formula & system & method & remark & Gibbs energy ΔG of the post-reactive complex relative to the reactants at infinite separation (25 °C) [kJ mol⁻¹] \\
\hline
Si–O bond cleavage in Si(OH)3-OZr(OH)3 (zirconium silicate cluster model) by H3PO4 in aqueous solution & 3 extra explicit H2O, [etchant] = 1 M, associative pathway & PBE0-D3(BJ)/SMD//B3LYP-D4 & this method missed its lab check; includes the metal's uptake of water; the metal may hold too few waters; forms with a further bridge, which can be much lower, were left out & -26.7 \\
cleavage of the Si–O bond by H3PO4 in water for the Si(OH)2F-OSi(OH)3 cluster model of SiO2 & 6 extra explicit H2O, [etchant] = 1 M, associative pathway & ωB97M-V/C-PCM//B3LYP-D4 & this method missed its lab check & 20.5 \\